Simulation summary

When BaSnTi2O6 (Imm2) is calculated with PBEsol, the direction-averaged hole mass m$_{h}$ (harmonic mean) is 0.859 m0. We ran PBE on CdAlS2Cl (P2/m) and found that its direction-averaged hole mass m$_{h}$ (harmonic mean) is 0.775 m0. We ran GLLB-SC on SnGeSi$_{8}$C$_{10}$ (Pm, monoclinic) (+3.6% [001]/[010] shear strain) and found that its direction-averaged hole mass m$_{h}$ (harmonic mean) is 0.655 m0. We ran GLLB-SC on AlGaO$_{3}$ (R3c, rhombohedral) (+1% [0001] uniaxial strain) and found that its direction-averaged hole mass m$_{h}$ (harmonic mean) is 1.642 m0. We ran r2SCAN on In5AlN6 (P31m) and found that its direction-averaged hole mass m$_{h}$ (harmonic mean) is 0.241 m0, its Hill shear modulus is 65.81 GPa, its Hill-averaged Young's modulus is 172.4 GPa, its elastic constant C$_{11}$ is 245.8 GPa and its elastic constant C$_{12}$ is 114.3 GPa. We ran PBE+D3(BJ) on Ga$_{2}$AlAs$_{3}$ (P-4m2, tetragonal) (+4.5% (110) biaxial strain) (remark: doubtful: the gap is so narrow that the bands may be inverted) and found that its direction-averaged hole mass m$_{h}$ (harmonic mean) is 0.048 m0. When Mg5HgSTe2Se3 (Cm) (+2.4% biaxial strain in the (100) plane) is calculated with PBEsol, the direction-averaged hole mass m$_{h}$ (harmonic mean) is 0.365 m0, the ΔE vs. the undeformed cell is 5.474 meV/atom and the average in-plane stress (σ$_{xx}$ + σ$_{yy}$)/2 (tensile > 0) is 1.303 GPa. When SrPbAsI (R3m) is calculated with optB88-vdW, the direction-averaged hole mass m$_{h}$ (harmonic mean) is 0.653 m0.